First-principles data

formula  case  theory  remark  result
gas-phase ion-pair formation e⁻ + MoCl4(NMe2) → MoCl4⁻ + NMe2⁺ + e⁻  -  PBE0-D3(BJ)//ωB97X-D3(BJ)  not checked against measurements; a ground state's spin is unsure; the ion is taken intact, though it has a lower isomer  thermochemical threshold E_th(0 K) 7.71 eV
non-crystalline SiO2 of normal mass density from a bond-switching simulation  one N2 molecule, at one supercell's bottleneck, ringed by 7 Si and 7 O atoms and centred 2.38 Å from the nearest atom of the empty host, with a closest N–O contact of 2.55 Å  r2SCAN+rVV10  this method missed its lab check on average over such films; the glass is a bond-switching model  overall permeation barrier along the optimal minimum-energy path (MEP) through the glass, referenced to the isolated gas species 0.57 eV; diffusion barrier (highest point on the lowest-barrier path through the glass, relative to the lowest-energy site) 0.85 eV; ΔZPE (permeation barrier) 0.05 eV
clean Ru(0001)  tetrakis(ethylmethylamido)hafnium adsorbed on a full inhibitor layer of 3-hexyne (bound by hexyne → C6H9* + ½ H2; 3.2 per nm²), less one molecule per cell,, in-plane cell area 1.57 nm²  transition-state theory on r2SCAN+rVV10  not checked against measurements; with estimated vibrations  log10 of the molecular desorption rate constant in s⁻¹ at 150 °C 12.7
pristine RuAl(110)  Ti atom (in I3Ti; bonded to 3 I, and to 2 Ru and 2 Al of the surface) of reacted TiI4 (split into I3Ti (on Al and Ru) and I (on Al and Ru)), adsorbed at an areal density of 1.00/nm²  PBEsol ΔSCF on r2SCAN+rVV10 geometries  its lab check passed, but had no case like this; its calibration, in a metal, may not carry over; other products may be lower; less sure for a transition metal in a compound  Ti 2p3/2 binding energy (referenced to the Fermi level, calibrated to one measured line) 454.49 eV
parallel bilayer of SnS2 with its upper layer shifted 1/6 of the cell's long diagonal from AbC CaB stacking  sites lettered from the bottom, anions in capitals, AbC AbC is at 1/3  r2SCAN+rVV10  not checked against measurements  E_rel (reference: AbC AbC stacking) 47.74 meV per unit cell; perpendicular distance between facing atomic planes of neighbouring layers 3.480 angstrom
the reaction Al(MeCp)Cl* → Al(MeCp)* + Cl* on Al/Sc-terminated Al3Sc(111)  -  optB88-vdW//rev-vdW-DF2  the same calculation in rev-vdW-DF2 missed its lab check  intrinsic activation energy of the surface step, from the adsorbed reactant 0.10 eV
bare Mo(110)  surface Mo atom (bonded to 10 Mo, and to F of the adsorbate; level with the adsorbate-free surface's top heavy atom; one of 7 alike) beside reacted ClF3 (split into Cl (on Mo) and 3 × F (on Mo)), coverage 0.89 per nm²  RPBE ΔSCF on r2SCAN+rVV10 geometries  its lab check passed, but had no case like this; other products may be lower  Mo 3d5/2 binding energy (referenced to the Fermi level, calibrated to one measured line) 227.84 eV; Mo 3d5/2 binding energy shift relative to the substrate peak -0.05 eV
rupture of the Si–N linkage of the Si(OH)2-NH moiety in a ring-shaped silicon nitride model cluster, Si(OH)2NH(SiH2NH)2, by H3PO4 in water  with 3 extra explicit water molecules and 1 M etchant, via an associative route  r2SCAN-D4/SMD//B3LYP-D4  this method missed its lab check  ΔG of the reactant complex vs. separated reactants (25 °C) 3.4 kJ/mol; ΔG_TS1 relative to the sum of the isolated reactants (Si–O bond making, T = 25 °C) 25.2 kJ/mol; Gibbs free energy at 25 °C of adduct intermediate Int1 referenced to the infinitely separated reactants 2.1 kJ/mol; G(INT2, adduct) − G(separated reactants) at 25 °C 7.5 kJ/mol; ΔG‡(TS2, H transfer) measured from the separated reactants at 25 °C 5.4 kJ/mol; Gibbs energy of the third reaction intermediate (adduct) minus the summed Gibbs energies of the individual reactants at 25 °C 7.9 kJ/mol